triclinic Hf2ZrS5Te (P1, triclinic) was studied in PET-OMat-S+D3(BJ) (machine-learned potential), where its energy of mixing from Hf3S5Te and Zr3S5Te in the R3 structure equals 0.209 meV/atom.